Computed values

Calculations on an Al–H defect pair (Al_Hf–H_i) in monoclinic HfO2 (net magnetization 1 μB (q = -1), 0 μB (q = -2), metastable geometry for q = -1) with HISS (remark: one charge is never the lowest (negative U); it has rearranged away from the named sites; one vibration describes it poorly; the host also self-traps holes; such barriers missed their lab check, and real ones can be far lower) yield a classical h⁺ capture barrier (CCD curve crossing, q_initial = -2) of 0.65 eV and an Eb (Marcus), hole capture, q = -2 of 0.24 eV.